Calculated properties

r2SCAN predicts that the B(Si)–O(i) pair in diamond cubic Si (#227) (charge -1, C1 but nearly Cs symmetry, local vibrational mode: the 3rd highest of 5) has a harmonic frequency of 652 1/cm, a harmonic vibrational frequency (64-site supercell, single k-point) of 643 1/cm and a harmonic LVM frequency for ¹⁰B instead of ¹¹B at the defect B site of 676 1/cm. ωB97X-D3(BJ) gives gaseous SnClBr2⁺ (singlet, cation of: dibromochlorotin) an ω_harm (mode 1 of 6, numbered by increasing wavenumber) of 73 1/cm, an ω_harm (mode 2 of 6, numbered by increasing wavenumber) of 95 1/cm, an ω_harm (mode 3 of 6, numbered by increasing wavenumber) of 95 1/cm, an ω_harm (mode 4 of 6, numbered by increasing wavenumber) of 277 1/cm, an ω_harm (mode 5 of 6, numbered by increasing wavenumber) of 353 1/cm and an ω_harm (mode 6 of 6, numbered by increasing wavenumber) of 458 1/cm. PBEsol at r2SCAN's lattice gives Hf on Ga's site next to interstitial H in β-Ga2O3 (C2/m) (charge 0, at a 6-fold site of Ga, Cs symmetry, local vibrational mode: the highest of 3) a harmonic vibrational frequency (80-site supercell, single k-point) of 1465 1/cm. rev-vdW-DF2 gives the band of the symmetric Si-O stretch of O bonded to two Si (mixed with the symmetric Si-C stretch of CH3 bonded to Si; rock of CH3 bonded to Si; one mode per cell) at the reacting site after the step O-H* + SiMe2(NMe2)2 → O-SiMe2(NMe2)* + HNMe2 on α-cristobalite SiO2(101) surface with 4.9 single silanol groups per nm² (slab model with a cell area of 1.6 nm²) (remark: such values missed their lab check in r2SCAN+rVV10; the product may have lower forms; less sure, as it couples to atoms that were held) a harmonic vibrational frequency of 706 1/cm. r2SCAN gives the Si(Ga)–O(i) pair in monoclinic GaInO4Zn (#10) (Ga and Zn ordered in rows, charge +1, C1 but nearly Cs symmetry, local vibrational mode: the highest of 4, mainly a stretch of O-O) (remark: its lab check passed, but had no case like this) a harmonic frequency of 1008 1/cm, a harmonic vibrational frequency with ¹⁸O substituted for ¹⁶O at the defect O atom of 982 1/cm and a harmonic vibrational frequency with one ¹⁶O atom 1.44 Å from the defect's O replaced by ¹⁸O of 979 1/cm. r2SCAN+rVV10 predicts that the band of the symmetric Ru-O stretch of O bonded to three Ru (one mode per cell) at the reacting site after the step MoO2Cl2 → MoOCl2* + O* on bare ruthenium (0001) substrate (slab model with a cell area of 1.0 nm²) (remark: such values missed their lab check in r2SCAN+rVV10; the product may have lower forms) has a harmonic vibrational frequency of 528 1/cm. PBEsol at r2SCAN's lattice gives the Mg(Si)–Mg(Si) pair in β-N4Si3 (charge -2, C1 symmetry, local vibrational mode: the 2nd highest of 2 found about its light atoms, mostly of atoms other than the defect's Mg) (remark: the defect has a further local mode, which wasn't calculated; further local modes may be missing) a harmonic frequency of 1183 1/cm. PBEsol gives the band of the bend of OH bonded to two Hf (mixed with the W-O stretch of O bonded to W; the highest in wavenumber of 4 such; one mode per cell) at the reacting site after the step O-H* + WF6 → O-WF5* + HF on hydroxylated monoclinic HfO2(-111), with 2.3 terminal OH and 2.3 bridging OH per nm² (1.3 nm² cell) (remark: such values missed their lab check in r2SCAN+rVV10; the product may have lower forms) a harmonic vibrational frequency of 1079 1/cm. HSE06 at r2SCAN's lattice gives the Sc(Si)–H(i) pair in 4H-CSi (4H polytype, charge -2, Cs symmetry, local vibrational mode: the highest of 3, mainly a stretch of Sc-H) a harmonic vibrational frequency (96-site supercell, single k-point) of 1711 1/cm. r2SCAN gives interstitial H in α-Al2O3 (R-3c) (charge -1, S6 symmetry, local vibrational mode: the 2nd highest of 2, a bend or wag of H across its bonds to Al and Al, 2-fold degenerate) a harmonic frequency of 1397 1/cm, a harmonic vibrational wavenumber (fewer displacements, as in the comparison of functionals) of 1400 1/cm and a harmonic frequency with the defect's H replaced by D of 1021 1/cm. RPBE at r2SCAN's lattice gives the Hf(Al)–N(i) pair in wurtzite AlN (charge -2, Cs symmetry, local vibrational mode: the 3rd highest of 3, mostly of atoms other than the defect's N) a harmonic vibrational frequency (72-site supercell, single k-point) of 1002 1/cm. PBEsol at r2SCAN's lattice gives the Ca(Ga)–H(i) pair in wurtzite GaN (#186) (charge 0, Cs symmetry, local vibrational mode: the highest of 4, mainly a stretch of N-H) a harmonic frequency of 3253 1/cm.